r2SCAN gives La4Mg7Ge6 (C2/m) a mean Bader basin volume (La) of 24.8 Å³, a mean Bader basin volume (Mg) of 7.7 Å³ and a mean Bader basin volume (Ge) of 42.0 Å³.
r2SCAN predicts that Mg3GaAl (Immm) has a mean Bader basin volume (Mg) of 9.8 Å³, a mean Bader basin volume (Ga) of 39.9 Å³ and a mean Bader basin volume (Al) of 31.8 Å³.
r²SCAN+rVV10 predicts that PdGe4 (P4/nbm) has a mean Bader basin volume (Pd) of 17.7 Å³ and a mean Bader basin volume (Ge) of 18.1 Å³.
r²SCAN+rVV10 predicts that Na2La2PaSe6 (C2/m) has a mean Bader basin volume (Na) of 9.8 Å³, a mean Bader basin volume (La) of 22.1 Å³, a mean Bader basin volume (Pa) of 21.5 Å³ and a mean Bader basin volume (Se) of 40.0 Å³.
r2SCAN predicts that Pd8In2S (P4/mmm) has a mean Bader basin volume (Pd) of 16.4 Å³, a mean Bader basin volume (In) of 14.6 Å³ and a mean Bader basin volume (S) of 14.0 Å³.
r2SCAN gives La3Fe2Ga9 (Immm) a mean Bader basin volume (La) of 22.1 Å³, a mean Bader basin volume (Fe) of 15.7 Å³ and a mean Bader basin volume (Ga) of 19.6 Å³.
r2SCAN predicts that La6Cu5Au (Immm) has a mean Bader basin volume (La) of 23.9 Å³, a mean Bader basin volume (Cu) of 24.5 Å³ and a mean Bader basin volume (Au) of 31.1 Å³.
r²SCAN+rVV10 predicts that SnGe2Cl6 (C2/c) has a mean Bader basin volume (Sn) of 26.8 Å³, a mean Bader basin volume (Ge) of 18.7 Å³ and a mean Bader basin volume (Cl) of 30.2 Å³.
r²SCAN+rVV10 gives C16H12N4O2S (P-1) a mean Bader basin volume (C) of 10.1 Å³, a mean Bader basin volume (H) of 6.4 Å³, a mean Bader basin volume (O) of 16.1 Å³, a mean Bader basin volume (N) of 12.3 Å³ and a mean Bader basin volume (S) of 20.7 Å³.
r²SCAN+rVV10 gives U3ZrSb5 (P6_3/mcm) a mean Bader basin volume (U) of 22.8 Å³, a mean Bader basin volume (Zr) of 16.0 Å³ and a mean Bader basin volume (Sb) of 29.9 Å³.
r2SCAN gives Nb4C2PS (P-6m2) a mean Bader basin volume (Nb) of 12.1 Å³, a mean Bader basin volume (C) of 11.7 Å³, a mean Bader basin volume (P) of 18.8 Å³ and a mean Bader basin volume (S) of 19.2 Å³.
r²SCAN+U predicts that CdMn2(P2O7)2 (P-1) has a mean Bader basin volume (Cd) of 15.2 Å³, a mean Bader basin volume (Mn) of 7.9 Å³, a mean Bader basin volume (P) of 2.8 Å³ and a mean Bader basin volume (O) of 14.8 Å³.
r²SCAN+U gives Na3Cr(BO3)(PO4) (P2_1/m) a mean Bader basin volume (Na) of 8.4 Å³, a mean Bader basin volume (Cr) of 8.0 Å³, a mean Bader basin volume (B) of 1.7 Å³, a mean Bader basin volume (P) of 2.8 Å³ and a mean Bader basin volume (O) of 15.8 Å³.
r²SCAN+rVV10 predicts that C5H18Cl3N5O3RuS (P2_1) has a mean Bader basin volume (Ru) of 12.9 Å³, a mean Bader basin volume (C) of 10.4 Å³, a mean Bader basin volume (O) of 19.3 Å³, a mean Bader basin volume (N) of 13.2 Å³, a mean Bader basin volume (H) of 3.7 Å³ and a mean Bader basin volume (S) of 10.3 Å³.
r2SCAN predicts that Bi3(O2)(PO4)3 (C2) has a mean Bader basin volume (Bi) of 17.8 Å³, a mean Bader basin volume (P) of 2.8 Å³ and a mean Bader basin volume (O) of 15.0 Å³.
r2SCAN gives In2Ti3Se6 (P-1) a mean Bader basin volume (In) of 26.9 Å³, a mean Bader basin volume (Ti) of 10.3 Å³ and a mean Bader basin volume (Se) of 30.0 Å³.
r²SCAN+rVV10 predicts that NaBiMgSe3 (P2_1/m) has a mean Bader basin volume (Na) of 9.3 Å³, a mean Bader basin volume (Bi) of 23.1 Å³, a mean Bader basin volume (Mg) of 6.4 Å³ and a mean Bader basin volume (Se) of 35.4 Å³.
r2SCAN gives Ag2Bi (Fd-3m) a mean Bader basin volume (Ag) of 19.0 Å³ and a mean Bader basin volume (Bi) of 27.1 Å³.
r2SCAN gives La2Ru3B5 (C2) a mean Bader basin volume (La) of 21.6 Å³, a mean Bader basin volume (Ru) of 17.3 Å³ and a mean Bader basin volume (B) of 9.9 Å³.
r²SCAN+rVV10 gives Sn8Sb4Te3 (C2/m) a mean Bader basin volume (Sn) of 29.0 Å³, a mean Bader basin volume (Sb) of 33.1 Å³ and a mean Bader basin volume (Te) of 35.1 Å³.
r2SCAN gives YZn2In (Pmma) a mean Bader basin volume (Y) of 17.7 Å³, a mean Bader basin volume (Zn) of 16.8 Å³ and a mean Bader basin volume (In) of 29.4 Å³.
r2SCAN predicts that Na2PbV2O7 (R32) has a mean Bader basin volume (Na) of 9.8 Å³, a mean Bader basin volume (Pb) of 23.0 Å³, a mean Bader basin volume (V) of 7.9 Å³ and a mean Bader basin volume (O) of 19.3 Å³.
r2SCAN predicts that Sr2Mg5Zn3 (Cmc2_1) has a mean Bader basin volume (Sr) of 21.4 Å³, a mean Bader basin volume (Mg) of 13.9 Å³ and a mean Bader basin volume (Zn) of 45.1 Å³.
r2SCAN gives Na3Mg2SbO6 (C2/m) a mean Bader basin volume (Na) of 7.7 Å³, a mean Bader basin volume (Mg) of 4.7 Å³, a mean Bader basin volume (Sb) of 9.1 Å³ and a mean Bader basin volume (O) of 15.0 Å³.